RPBE on rescaled r²SCAN geometries predicts that an added sulfur atom in amorphous TiSi (mean over cells, without zero-point energy) (remark: not checked against measurements; a site's energy may be too low, if the glass itself settled; a most stable site has a host atom moved to another place, and a lower one may have been missed; one hop may have a higher saddle; an unconverged hop may be higher; for H in metallic glasses such barriers are mostly above the measured ones; a learned potential made the glass) has a diffusion energy barrier of 2.52 eV.

PBEsol on rescaled r²SCAN geometries predicts that an added chlorine atom in amorphous Ta50N32O18 (mean over cells, without zero-point energy) (remark: not checked against measurements; a cell of the glass isn't fully settled; the settled glass's own saddles weren't calculated, which makes the barrier unsure; a most stable site has a host atom moved to another place, and a lower one may have been missed; an unconverged hop may be higher; leaves out a cell with no converged saddle; for H in metallic glasses such barriers are mostly above the measured ones; a learned potential made the glass) has a diffusion energy barrier of 4.72 eV.

RPBE on rescaled r²SCAN geometries predicts that an added fluorine atom in amorphous Ru80P20 (in one cell, at the highest saddle of the easiest endless path, with nearby atoms Ru 2.00, Ru 2.12, P 2.16 Å away, without zero-point energy) (remark: not checked against measurements; a most stable site has a host atom moved to another place, and a lower one may have been missed; for H in metallic glasses such barriers are mostly above the measured ones; a learned potential made the glass) has a diffusion energy barrier of 1.82 eV.

PBEsol on rescaled r²SCAN geometries gives an added fluorine atom in amorphous Ta4N (in one cell, at the highest saddle of the easiest endless path, with nearby atoms Ta 1.99, Ta 2.02, Ta 2.07 Å away, without zero-point energy) (remark: not checked against measurements; a most stable site has a host atom moved to another place, and a lower one may have been missed; for H in metallic glasses such barriers are mostly above the measured ones; a learned potential made the glass) a diffusion energy barrier of 2.12 eV.

RPBE on rescaled r²SCAN geometries gives an extra Cl atom in amorphous Ta50Si20N30 (in one cell, at the highest saddle of the easiest endless path, with nearby atoms Si 2.26, Ta 2.39, Ta 2.45, Si 2.46, Ta 2.47, Ta 2.65 Å away, without zero-point energy) (remark: not checked against measurements; a site's energy may be too low, if the glass itself settled; a most stable site has a host atom moved to another place, and a lower one may have been missed; a lower path may have been missed; for H in metallic glasses such barriers are mostly above the measured ones; a learned potential made the glass) a diffusion energy barrier of 4.37 eV.

RPBE on rescaled r²SCAN geometries gives an added oxygen atom in amorphous W64B20N16 (in one cell, at the highest saddle of the easiest endless path, with nearby atoms W 1.97, W 2.03, W 2.18 Å away, without zero-point energy) (remark: not checked against measurements; a most stable site has a host atom moved to another place, and a lower one may have been missed; an unconverged hop may be higher; for H in metallic glasses such barriers are mostly above the measured ones; a learned potential made the glass) a diffusion energy barrier of 1.97 eV.

RPBE on rescaled r²SCAN geometries predicts that an added helium atom in amorphous WSi2 (mean over cells, without zero-point energy) (remark: not checked against measurements; a most stable site has a host atom moved to another place, and a lower one may have been missed; for H in metallic glasses such barriers are mostly above the measured ones; a learned potential made the glass) has a diffusion energy barrier of 2.47 eV.

RPBE on rescaled r²SCAN geometries gives an extra C atom in amorphous WN (in one cell, at the highest saddle of the easiest endless path, with nearby atoms W 1.92, N 1.94, W 1.98, W 2.14 Å away, without zero-point energy) (remark: not checked against measurements; a cell of the glass isn't fully settled; the settled glass's own saddles weren't calculated, which makes the barrier unsure; a most stable site has a host atom moved to another place, and a lower one may have been missed; for H in metallic glasses such barriers are mostly above the measured ones; a learned potential made the glass) a diffusion energy barrier of 3.05 eV.